Cs$_{3}$GaF$_{6}$ (No. 148), (11$\bar{2}$0) slab, thickness t = 10.1 Å by r2SCAN (remark: doubtful: the cells may differ in a second way, such as a distortion that only some of them made, so their differences needn't come from the stated change) → EA 1.2 eV
Mg3Cd5Si4 (P-43m) by WC → near-Fermi-level density of states (DOS, window half-width ≈ 0.4 eV) 0.165 states/eV per atom
Ga4Se3Te3 (Cm) by r2SCAN → a-axis lattice constant 13.35 Å, length of lattice vector b 4.081 Å, c-axis length 11.79 Å
SrCaRhGa, film with its surfaces parallel to the (11$\bar{2}$0) planes, ~11 Å thick, indexed on the ordered crystal's axes, outermost Ga replaced by Sn by BEEF-vdW → vacuum work function 3.4 eV
Ta7Cr (R-3m), neutral Ta vacancy (site 1 of 3), 32-atom cell by r2SCAN → average displacement of first-nearest-neighbor atoms away from the defect site -0.057 Å, maximum host-atom displacement 0.220 Å
MgHf2C (P63/mmc) by PBEsol → near-Fermi-level density of states (DOS, window half-width ≈ 0.4 eV) 0.644 states/eV per atom
La$_{3}$CrAl$_{3}$Ge$_{2}$ (No. 189), (10$\bar{1}$0) slab, thickness t = 18.6 Å by r2SCAN+rVV10 → magnetization M 0.4 μB per atom
FePd$_{6}$Au$_{5}$ (No. 65), (010) slab, thickness t = 11.9 Å by PBEsol → vacuum work function 5.3 eV
MgB4 (Pnma), (001) surface, 3.7 Å film by HSE06 → theoretical energy gap 0.0 eV
Pd2Te3 (R-3c), Br substituting for Te, 1 in 18 by MS-PBEl → near-Fermi-level density of states (DOS, window half-width ≈ 0.4 eV) 0.506 states/eV per atom
Hf$_{3}$Si$_{2}$ (No. 127) by optB88-vdW → near-Fermi-level density of states (DOS, window half-width ≈ 0.4 eV) 0.646 states/eV per atom
Cd$_{6}$SSe$_{2}$Te$_{3}$ (No. 25), neutral Te on the Cd site (site 1 of 4), simulation box of 24 atoms by r2SCAN (remark: doubtful: the moment doesn't fit the electron count, so bands are partly filled on this k-mesh) → theoretical HOMO-LUMO energy gap ΔE$_{HL}$ 0.000 eV
Ti2W2N3 (I4/mmm), neutral W interstitial, 35-atom cell, from the pure elements by HSE06 (remark: doubtful: it includes the strain energy of another functional's geometry) → formation energy 9.9 eV
calcium peroxide, film with its surfaces parallel to the (001) planes, thickness t ≈ 14 Å by PBEsol → E$_{vac}$ − E$_{VBM}$ 3.9 eV
Pd$_{3}$CuZn (No. 63), (001) slab, thickness t = 8.1 Å by HSE06 → vacuum work function 4.8 eV
anti-Ruddlesden–Popper Ca4As2O (I4/mmm) by r2SCAN → electron effective mass m* 0.30 m0
ZrCuGeAs (P4/nmm), (100) surface, 5.5 Å film by PBEsol → near-Fermi-level density of states (DOS, window half-width ≈ 0.2 eV) 0.666 states/eV per atom
GeSiC3 (Cm), Sn substituting for C (site 6 of 6), 1 in 18 by HSE06 → substitution energy E$_{sub}$ 0.7 eV
Pd$_{4}$Au$_{3}$In$_{2}$ (No. 12) by r2SCAN → a-axis lattice constant 8.488 Å, length of lattice vector b 4.228 Å, c-axis length 8.577 Å
SnGe2Si2C (Cm) by PET-OMAD-S (machine-learned potential) → Voigt–Reuss–Hill shear modulus 41.25 GPa, Young's modulus (Voigt–Reuss–Hill average) 107.5 GPa, frequency of the highest optical mode at Γ in the computed cell 599.7 1/cm, Poisson's ratio (Hill) 0.303, calculated Vickers hardness (empirical relation) 6.229 GPa, polycrystalline longitudinal sound velocity 5.461 km s⁻¹
YRh$_{2}$GaSi (No. 129), neutral vacant Y site, relative to the pure elements, supercell of 30 atoms by PBEsol → formation energy 4.2 eV
Zr2Ti3VC6 (P4/mmm), Ta substituting for Zr, 1 in 8 by HSE06 → substitution energy E$_{sub}$ -0.6 eV
SrCa$_{2}$Zn$_{9}$ (No. 12) by HISS → near-Fermi-level density of states (DOS, window half-width ≈ 0.4 eV) 0.334 states/eV per atom
Pt2Pd4B (Fddd), Fe substituting for Pd, 1 in 16 by BEEF-vdW (remark: doubtful: it includes the strain energy of another functional's geometry) → substitution energy E$_{sub}$ 0.1 eV
Rb3AuBr2 (I4/mmm), Na substituting for Rb (next to 4 Au and 2 Br), 1 in 15 by DD-r2SCANH → theoretical width of the largest electronic gap close to E$_{F}$ 4.675 eV, theoretical HOMO-LUMO energy gap ΔE$_{HL}$ 4.675 eV
Ti$_{2}$AlC (No. 160), neutral vacant Al site, relative to the pure elements, supercell of 64 atoms by HSE06 (remark: doubtful: it includes the strain energy of another functional's geometry) → formation energy 3.0 eV
Sb$_{2}$Se$_{2}$Te (No. 160), Ge replacing Sb (next to 6 Se), site fraction 1/14 by rVV10 → substitution energy E$_{sub}$ 0.4 eV
Sc$_{5}$Ti$_{3}$As$_{8}$ (No. 8) by PBEsol → near-Fermi-level density of states (DOS, window half-width ≈ 0.4 eV) 0.445 states/eV per atom, energy relative to the composition-weighted average of ScAs and TiAs in their P63/mmc forms 32.76 meV per atom
BaSc2O4 (I41/amd), Pb substituting for Sc, 1 in 8 by LDA (remark: doubtful) → total magnetic moment per cell 0.441 μ_B, largest local spin magnetic moment μ$_{spin}$ 0.088 μ_B
manganese(II) oxide (No. 131) by rMS-RPBEl → theoretical energy gap 0.0 eV [measured: MnO (Fm-3m): band gap = 3.6 eV (298 K)]
Ag2GeSbS4 (Pmn21), (110) surface, 10.3 Å film by optPBE-vdW → E$_{vac}$ − E$_{VBM}$ 5.1 eV
Mg3La3Ir2Au (P-62m) by SOGGA (remark: doubtful: it includes the strain energy of another functional's geometry) → formation energy per atom -0.5 eV atom⁻¹